Simulation summary

C8H7BrO2 (P-1), at 4 GPa | GAM (remark: doubtful) | harmonic average of the effective mass of holes over crystal directions: 2.271 m0
monoclinic La2SSe2 (C2/m) | DFT (PBEsol) (remark: doubtful) | harmonic average of the effective mass of holes over crystal directions: 1.410 m0
monoclinic Hg6MgPbSe8 (Pm) | r2SCAN meta-GGA (remark: doubtful) | harmonic average of the effective mass of holes over crystal directions: 1.091 m0
trigonal HgMg2Te4Zn (P3m1) | mBEEF | harmonic average of the effective mass of holes over crystal directions: 0.216 m0 | optical transition energy (median): 4.731 eV
monoclinic C18H10F2N2 (P21/c) | r²SCAN+D3(BJ) (remark: doubtful) | harmonic average of the effective mass of holes over crystal directions: 6.191 m0
rhombohedral F6FeRb (R-3) | vdW-DF-cx (remark: doubtful) | harmonic average of the effective mass of holes over crystal directions: 4.481 m0
triclinic Se3Sr2 (P-1) | HISS (remark: doubtful) | harmonic average of the effective mass of holes over crystal directions: 0.778 m0
rhombohedral GeO3Sn (R-3), +2% strain applied along the [11-20] axis | r²SCAN+rVV10 | harmonic average of the effective mass of holes over crystal directions: 0.501 m0 | E_strain: 3.084 meV per atom | uniaxial stress (tension positive): 3.561 GPa
orthorhombic C10H4F2O2Te (Pnma) | r²SCAN+D3(BJ) | harmonic average of the effective mass of holes over crystal directions: 3.928 m0
orthorhombic CS2 (Cmce), at 1.5 GPa | MS1 (remark: doubtful) | harmonic average of the effective mass of holes over crystal directions: 1.115 m0
KTlC2O6 (R-3) | PBEsol+D3(BJ) (remark: doubtful) | harmonic average of the effective mass of holes over crystal directions: 3.447 m0
tetragonal CdPbS2 (I-42d), using the PbZnS2 cell parameters | r2SCAN meta-GGA (remark: doubtful) | harmonic average of the effective mass of holes over crystal directions: 0.609 m0
monoclinic C14H12F4At2N2 (P21/c) | r²SCAN-L (remark: doubtful) | harmonic average of the effective mass of holes over crystal directions: 4.990 m0
monoclinic BrI3Mg4Se2 (Cm) | rVV10 | harmonic average of the effective mass of holes over crystal directions: 0.555 m0 | Hill-averaged shear modulus GH: 14.19 GPa | VRH Young's modulus: 36.20 GPa | ν (Hill average): 0.275
monoclinic Cu2HgSSe3Si (Cm) | r²SCAN-L (remark: doubtful: the gap is so narrow that the bands may be inverted) | harmonic average of the effective mass of holes over crystal directions: 0.251 m0
trigonal MgS3TeZn3 (P3m1) | MS-B86bl | harmonic average of the effective mass of holes over crystal directions: 0.311 m0
tetragonal GeIn2Te4 (I-4) | revTPSS | harmonic average of the effective mass of holes over crystal directions: 0.574 m0
tetragonal Be3Cd2S5 (I-4m2) | r2SCAN meta-GGA | harmonic average of the effective mass of holes over crystal directions: 0.512 m0
monoclinic C4H3Cl2NS (P21/c), at 6 GPa | rVV10 | harmonic average of the effective mass of holes over crystal directions: 1.626 m0
InScZnO4 (R3m), -1% biaxial strain in the (0001) plane | r2SCAN meta-GGA | harmonic average of the effective mass of holes over crystal directions: 1.745 m0 | E_strain: 2.889 meV per atom | mean in-plane stress σ∥ (positive = tensile): -3.524 GPa
monoclinic Ba2LaO6Ta (P21/c), shear strain of +6.75% between the [001] and [010] directions | r2SCAN meta-GGA (remark: doubtful) | harmonic average of the effective mass of holes over crystal directions: 2.030 m0
trigonal CuH6IrLi2 (P-3m1) | r2SCAN meta-GGA | harmonic average of the effective mass of holes over crystal directions: 0.808 m0
tetragonal CuFPbSe (P4/nmm) | DFT-LDA | harmonic average of the effective mass of holes over crystal directions: 0.804 m0
trigonal BaTe3Ti (P3m1) | DFT (PBEsol) (remark: doubtful: the gap is so narrow that the bands may be inverted) | harmonic average of the effective mass of holes over crystal directions: 0.801 m0